First-principles data

Crystal  Symmetry  Theory  Remark  Density [g cm⁻³]  measured
GeSe2  #72  r2SCAN+rVV10  elastically unstable  4.40  GeSe2 (layered, α-GeS2 type, P21/c): density 4.39 g/cm³